Computed values

Within r²SCAN+rVV10, the Sr(SH)I (013) surface [Pnma] is found to have a surface energy σ of 0.32 J/m2.

Within r²SCAN, BaCaPb [Pnma] is found to have a V/N of 38.9 Å^3/atom.

Within r²SCAN, the Ba2Hf7O16 (11-23) surface [R-3] is found to have an E_vac − E_VBM of 6.34 eV.

CuNpS2 [P21/c] was studied in r²SCANh, where its r2SCANh band gap equals 1.41 eV and its difference between the direct and fundamental band gaps (r2SCANh) equals 0.02 eV.

Within GGA-PBEsol, Ti5Sn2 [C2/m] is found to have a density ρ of 6.42 g/cc, an E_hull (compound itself excluded from the hull) of 36 meV atom⁻¹ and a DOS(EF) of 1.20 per eV per atom.

Within GGA-PBEsol, the Y3Rh4Hg (11-23) surface [R-3m] is found to have a surface energy σ of 1.56 J/m2.

Within r²SCAN, Y2Pt3Ge5 [Cmc21] is found to have an E_f of -0.81 eV per atom.

the stannic selenide (101) surface [I-42d] was studied in r²SCAN+rVV10, where its surface energy σ equals 0.44 J/m2.